Pt2CuAl [#139]; DFT-PBEsol; average DOS within approximately ±0.2 eV of the Fermi level: 0.245 states/eV per atom; average electron speed at the Fermi level: 9.490 10⁵ m/s; Voigt–Reuss–Hill shear modulus: 82.23 GPa; VRH Young's modulus: 219.6 GPa; energy relative to the P4/mmm phase: -3.86 meV/atom; Poisson's ratio (Voigt–Reuss–Hill average): 0.335
cadmium monosulfide [#136], -1.2% [110] uniaxial strain; TASK; calculated band gap Eg: 2.84 eV; vs measured: unstrained CdS (P63mc): band gap 2.4 eV (295 K)
MgPb3Sn2Te6 [#156]; DFT-PBEsol; frequency of the lowest Γ-point optical mode (negative values denote imaginary frequencies): 29.09 cm-1
AgCdHgGaTe4 [I-4]; DFT-r2SCAN; theoretical density: 6.296 g/cm³; average nearest-neighbour interatomic distance: 2.713 Å; lattice constant a: 6.461 Å; cell parameter along the c axis: 12.65 Å; average distance from Cd to its 4 nearest neighbors: 2.832 Å; average distance from Hg to its 4 nearest neighbors: 2.840 Å
gamma-TiCu [#129], (110) plane strained biaxially by -1.5%; DFT-PBEsol (remark: without LO-TO splitting); highest Γ-point phonon frequency: 321 cm-1
CdHg2Se3 [#156]; DFT-PBEsol; frequency of the lowest Γ-point optical mode (negative values denote imaginary frequencies): 21.07 cm-1
RhCu2Ga [#123]; DFT (LDA) (remark: doubtful: differences from other cells or methods may come from unequal k-meshes, smearings or other settings); frequency of the lowest Γ-point optical mode (negative values denote imaginary frequencies): 146.6 cm-1
PbB2ZrS3O3 [#1]; DFT-PBEsol; total (electronic + ionic) dielectric constant: 19.5
ordered Ge0.5Si3.5C [#160], at p = 6 GPa; PBEsol+D3(BJ); average DOS within approximately ±0.2 eV of the Fermi level: 0.114 states/eV per atom
AgNi2AlO4 [#121]; r2SCAN+rVV10 (remark: doubtful: the run may have ended in a false, metastable or unconverged electronic or spin state); formation energy: -1.41 eV atom⁻¹
TiPdSi [#187]; DFT (LDA); average DOS within approximately ±0.4 eV of the Fermi level: 0.611 states/eV per atom
V2In [#139], +1.5% [001] uniaxial strain; DFT-r2SCAN; average Poisson strain: -0.373 %
TiNb2 [#65]; DFT-HSE06 (remark: without LO-TO splitting); highest Γ-point phonon frequency: 240 cm-1
ordered In0.25Ga0.5Al0.25As [#38], -2% [100] uniaxial strain; r2SCAN+D4; mean atomic volume: 23.6 Å^3/atom
CuGaSeS [I212121]; DFT (LDA); mean atomic volume: 19.4 Å^3/atom
Hf3N2O3 [#63]; DFT-PBEsol; mean atomic volume: 13.8 Å^3/atom